First-principles data

Q: What does PBEsol on rescaled r2SCAN geometries give for a free-standing (0001) slab, 0.67 nm thick, of Re (P63/mmc, No. 194) (3-atomic-layer film with current flowing along [1-100] at 300 K) (remark: not checked against measurements)?
A: The ballistic electrical conductance per unit width with a rigid -0.2 eV shift of the Fermi level is 14.4 G₀/nm, the ballistic electrical conductance per unit width with a rigid -0.1 eV shift of the Fermi level is 15.4 G₀/nm, the ballistic electrical conductance per unit width with a rigid +0.1 eV shift of the Fermi level is 14.7 G₀/nm and the ballistic electrical conductance per unit width with a rigid +0.2 eV shift of the Fermi level is 13.4 G₀/nm.

Task: estimate the PBEsol on rescaled r2SCAN geometries result for a free-standing (110) slab, 1.69 nm thick, of Al2Sc (Fd-3m, No. 227) (13-atomic-layer slab, Al termination on both surfaces, 300 K, current ∥ [1-10]) (remark: not checked against measurements).
Answer: Sharvin conductance per unit width 9.32 G₀/nm, G_ballistic/A 0.428 ×10¹⁵ S/m², specific ballistic conductance (G/A) divided by its bulk value 0.786 and conductivity normalised by its bulk value at the same constant τ 0.625

Task: estimate the RPBE on rescaled r2SCAN geometries result for a free-standing (100) slab, 5.01 nm thick, of Ir (Fm-3m, No. 225) (26-atomic-layer film with current flowing along [011] at 300 K) (remark: not checked against measurements).
Answer: ballistic electrical conductance per unit width with a rigid -0.2 eV shift of the Fermi level 104 G₀/nm, ballistic electrical conductance per unit width with a rigid -0.1 eV shift of the Fermi level 105 G₀/nm, ballistic electrical conductance per unit width with a rigid +0.1 eV shift of the Fermi level 110 G₀/nm and ballistic electrical conductance per unit width with a rigid +0.2 eV shift of the Fermi level 111 G₀/nm

Task: estimate the PBEsol + non-self-consistent spin-orbit coupling on rescaled r2SCAN geometries result for a free-standing (001) slab, 0.59 nm thick, of AsTa (I41md, No. 109) (thickness: 4 atomic layers, termination: asymmetric (Ta on top), top-side adsorbate: ordered H at 8.4 atoms/nm², temperature: 300 K, transport axis: in-plane <100> with the lower conductance) (remark: not checked against measurements; functionals differ widely on its moments; run without spin, though it may be magnetic).
Answer: Sharvin conductance per unit width 3.38 G₀/nm, G_ballistic/A 0.450 ×10¹⁵ S/m², specific ballistic conductance (G/A) divided by its bulk value 13.6 and conductivity normalised by its bulk value at the same constant τ 8.51

Task: estimate the r2SCAN meta-GGA result for a free-standing (10-10) slab, 1.17 nm thick, of Ru (P63/mmc, No. 194) (10-layer slab, Ru-terminated on both sides with an as-cut outer interlayer spacing of 0.78 Å, ordered H adlayer on the top surface at 8.7 atoms/nm², transport along [1-210] at 300 K) (remark: not checked against measurements; magnetic here, unlike the bulk, perhaps spuriously; functionals differ widely on its moments).
Answer: ballistic electrical conductance per unit width with a rigid -0.2 eV shift of the Fermi level 19.1 G₀/nm, ballistic electrical conductance per unit width with a rigid -0.1 eV shift of the Fermi level 19.0 G₀/nm, ballistic electrical conductance per unit width with a rigid +0.1 eV shift of the Fermi level 19.4 G₀/nm and ballistic electrical conductance per unit width with a rigid +0.2 eV shift of the Fermi level 19.4 G₀/nm

Q: What does RPBE on rescaled r2SCAN geometries give for a free-standing 3.1 nm thick (110) film of PtAl (P213) (54 atomic layers, both faces Al-terminated and cut 0.65 Å above the next Al/Pt layer, 300 K, current along [001]) (remark: not checked against measurements)?
A: The ballistic electrical conductance per unit width with a rigid -0.2 eV shift of the Fermi level is 12.3 G₀/nm, the ballistic electrical conductance per unit width with a rigid -0.1 eV shift of the Fermi level is 10.2 G₀/nm, the ballistic electrical conductance per unit width with a rigid +0.1 eV shift of the Fermi level is 9.78 G₀/nm and the ballistic electrical conductance per unit width with a rigid +0.2 eV shift of the Fermi level is 9.03 G₀/nm.

Task: estimate the PBEsol on rescaled r2SCAN geometries result for a free-standing (001) slab, 1.14 nm thick, of PTa (I41md, No. 109) (asymmetric slab of 8 atomic layers, ordered O adlayer (9 atoms/nm²) on the Ta-terminated top surface, 300 K, transport along the higher-conductivity in-plane <100> direction) (remark: not checked against measurements).
Answer: Sharvin conductance per unit width 4.93 G₀/nm, G_ballistic/A 0.337 ×10¹⁵ S/m², specific ballistic conductance (G/A) divided by its bulk value 6.61 and conductivity normalised by its bulk value at the same constant τ 6.19

Task: estimate the r2SCAN meta-GGA result for a free-standing (110) slab, 1.87 nm thick, of OsSi (Pm-3m, No. 221) (9-atomic-layer film with current flowing along [001] at 300 K) (remark: not checked against measurements).
Answer: Sharvin conductance per unit width 14.4 G₀/nm, G_ballistic/A 0.598 ×10¹⁵ S/m², specific ballistic conductance (G/A) divided by its bulk value 1.38 and conductivity normalised by its bulk value at the same constant τ 0.899

Q: What does RPBE on rescaled r2SCAN geometries give for a free-standing 2.93 nm thick (010) film of TiSi2 (Cmcm) (21 atomic layers, both faces Si-terminated and cut 1.99 Å above the next Ti layer, 300 K, current along [100]) (remark: not checked against measurements)?
A: The Sharvin conductance per unit width is 15.8 G₀/nm, the G_ballistic/A is 0.413 ×10¹⁵ S/m², the specific ballistic conductance (G/A) divided by its bulk value is 1.16 and the conductivity normalised by its bulk value at the same constant τ is 1.11.

Task: estimate the r2SCAN meta-GGA result for a free-standing (100) slab, 1.28 nm thick, of NiSi (Pnma, No. 62) (20 atomic planes, both sides ending in Si 0.87 Å above the adjacent Ni plane as cut, ordered O overlayer adsorbed on the upper side at 5.4 atoms nm⁻², current in the [001] direction at 300 K) (remark: not checked against measurements).
Answer: Sharvin conductance per unit width 5.21 G₀/nm, G_ballistic/A 0.315 ×10¹⁵ S/m², specific ballistic conductance (G/A) divided by its bulk value 0.628, conductivity normalised by its bulk value at the same constant τ 0.333 and ballistic conductance relative to the clean film along the same crystal direction 0.826

Task: estimate the PBEsol + non-self-consistent spin-orbit coupling on rescaled r2SCAN geometries result for a free-standing 2.27 nm thick (110) film of MoSi2 (I4/mmm) (10 atomic layers, 300 K, current along [1-10]) (remark: not checked against measurements).
Answer: ballistic electrical conductance per unit width with a rigid -0.2 eV shift of the Fermi level 5.03 G₀/nm, ballistic electrical conductance per unit width with a rigid -0.1 eV shift of the Fermi level 4.89 G₀/nm, ballistic electrical conductance per unit width with a rigid +0.1 eV shift of the Fermi level 10.6 G₀/nm and ballistic electrical conductance per unit width with a rigid +0.2 eV shift of the Fermi level 10.3 G₀/nm